According to DFT (r2SCAN), an O atom (bonded to 1 In, 1 Ga and 2 Zn; 3.38 Å from the defect) at an O vacancy holding one H (charge -1; as H on metal; the missing O was bonded to 4 Zn; nearest metals Zn at 1.8 Å, Zn at 1.9 Å, Zn at 2.1 Å, Zn at 2.1 Å and Ga at 3.5 Å) in amorphous In-Ga-Zn-O (In:Ga:Zn = 5:1:6) (remark: such values missed their lab check; a learned potential made the glass; it may ionize in a larger cell; metals trap two of the electrons, and in HSE06 such forms are almost never as stable as charge +1) has a ¹⁷O quadrupolar coupling constant C_Q of -1.44 MHz and a ηQ of 0.71. At the LAK on r2SCAN geometries level, an O atom (bonded to 2 Ga and 2 Zn; 3.03 Å from the defect) at an O vacancy holding one H (charge -1; as H on metal; the missing O was bonded to 2 In and 2 Zn; nearest metals Zn at 1.7 Å, In at 1.8 Å, Zn at 2.0 Å, In at 2.4 Å and In at 3.5 Å) in amorphous In-Ga-Zn-O (In:Ga:Zn = 2:1:3) (remark: such values missed their lab check; a learned potential made the glass; it may ionize in a larger cell; metals trap two of the electrons, and in HSE06 such forms are almost never as stable as charge +1) shows a ¹⁷O quadrupolar coupling constant C_Q of 4.27 MHz. According to LAK on r2SCAN geometries, an O atom (bonded to 4 In at 2.09 to 2.36 Å) in amorphous In-Ga-Zn oxide (In:Ga:Zn = 3:2:1) (defect-free, quenched sample 5) (remark: such values missed their lab check; a learned potential made the glass) has a ¹⁷O quadrupolar coupling constant C_Q of 1.14 MHz. According to LAK on r2SCAN geometries, an O atom (bonded to 4 In at 2.07 to 2.22 Å) in amorphous In-Ga-Zn-O (In:Ga:Zn = 10:1:1) (melt-quench model no. 6, without defects) (remark: such values missed their lab check; a learned potential made the glass) has a ¹⁷O quadrupolar coupling constant C_Q of 2.51 MHz. According to DFT (r2SCAN), an O atom (bonded to 3 In; 2.91 Å from the defect) at an O vacancy with one H 2.2 Å away (charge -1; as H on metal; the missing O was bonded to 3 In and 1 Ga; the metals nearest to the vacant site are Ga at 1.6 Å, In at 2.2 Å, In at 2.5 Å, In at 2.5 Å and Ga at 3.4 Å) in amorphous In-Ga-Zn-O (In:Ga:Zn = 2:1:2) (remark: such values missed their lab check; a learned potential made the glass; it may ionize in a larger cell; metals trap two of the electrons, and in HSE06 such forms are almost never as stable as charge +1) has a ¹⁷O quadrupolar coupling constant C_Q of 6.02 MHz and a ηQ of 0.14. At the DFT (r2SCAN) level, an O atom (bonded to 2 In and 1 Ga; 3.80 Å from the defect) at interstitial H (charge +1; as a hydroxyl; nearest metals In at 2.5 Å, In at 2.5 Å, In at 2.7 Å, Ga at 2.7 Å and Ga at 2.7 Å) in amorphous In-Ga oxide (In:Ga = 1:2) (remark: such values missed their lab check; a learned potential made the glass) shows a ¹⁷O quadrupolar coupling constant C_Q of 5.20 MHz and a ηQ of 0.27. At the DFT (r2SCAN) level, an O atom (bonded to 3 In; 2.68 Å from the defect) at an O vacancy holding two H (charge 0; as two H on metals; the missing O was bonded to 4 In; nearest metals In at 2.1 Å, In at 2.2 Å, In at 2.4 Å, In at 2.9 Å and In at 3.9 Å) in In2O3 (amorphous) (remark: such values missed their lab check; a learned potential made the glass) shows a ¹⁷O quadrupolar coupling constant C_Q of 5.37 MHz and a ηQ of 0.38. At the r2SCAN with semicore states level, an O atom (bonded to 3 Ga at 1.89 to 2.04 Å) in Ga-Zn-O in the amorphous phase (Ga:Zn at. ratio 5:1) (melt-quench model no. 7, without defects) (remark: such values missed their lab check; a learned potential made the glass) shows a ¹⁷O quadrupolar coupling constant C_Q of 6.22 MHz. According to DFT (r2SCAN), an O atom (bonded to 2 Ga and 1 Zn; 3.98 Å from the defect) at interstitial H (charge +1; as a hydroxyl; nearest metals Ga at 2.4 Å, Ga at 2.5 Å, Zn at 2.8 Å, Zn at 2.8 Å and Ga at 3.0 Å) in Ga-Zn-O in the amorphous phase (Ga:Zn at. ratio 1:1) (remark: such values missed their lab check; a learned potential made the glass) has a ¹⁷O quadrupolar coupling constant C_Q of 5.21 MHz and a ηQ of 0.39. According to r2SCAN with semicore states, an O atom (bonded to 4 In at 2.08 to 2.26 Å) in In-Zn-O in the amorphous phase (In:Zn at. ratio 5:1) (melt-quench model no. 7, without defects) (remark: such values missed their lab check; a learned potential made the glass) has a ¹⁷O quadrupolar coupling constant C_Q of -2.22 MHz. According to LAK on r2SCAN geometries, an O atom (bonded to 2 Ga and 1 Zn at 1.86 to 2.01 Å) in Ga-Zn-O in the amorphous phase (Ga:Zn at. ratio 1:2) (melt-quench model no. 7, without defects) (remark: such values missed their lab check; a learned potential made the glass) has a ¹⁷O quadrupolar coupling constant C_Q of 5.72 MHz. According to DFT (r2SCAN), an O atom (bonded to 3 In and 1 Zn; 3.85 Å from the defect) at an O vacancy (charge +2; the missing O was bonded to 2 In and 2 Zn; nearest metals Zn at 2.1 Å, In at 2.3 Å, Zn at 2.5 Å, In at 3.0 Å and In at 3.6 Å) in amorphous In-Zn oxide (In:Zn = 1:1) (remark: such values missed their lab check; a learned potential made the glass; includes a lasting rearrangement of the glass) has a ¹⁷O quadrupolar coupling constant C_Q of 1.12 MHz and a ηQ of 0.81.